## pre-reaction complex of the gas-phase protolysis MoOCl3 + HCOOH → MoO(HCOO)Cl2 + HCl, doublet state
ωB97X-D3(BJ) results
r_Mo–Cl (bond cleaved in the reaction): 2.35 Å
Mayer bond order of the reaction's scissile Mo–Cl bond: 0.83
r_H–O (bond cleaved in the reaction): 1.00 Å
Mayer bond order of the reaction's scissile H–O bond: 0.86
Mo–O distance (bond formed in the reaction): 2.19 Å
Mayer bond order of the Mo–O bond formed in the reaction: 0.28

## pyridine adsorbed on Ge(100)-(2×1), with one SH and one H on each dimer, and every SH on the same side of the row, intact molecule, surface coverage 0.78 nm^-2
r2SCAN+rVV10 results
remark: at best metastable, as a reacted form is lower in r2SCAN+rVV10
shortest H···N hydrogen-bond distance (surface S-H donor): 1.68 Å